DFT-PBEsol predicts that Co$_2$FeAl intermetallic (Cmmm) (Cmmm order with 67% unlike pairs) has a cell volume per atom of 11 Å³ per atom.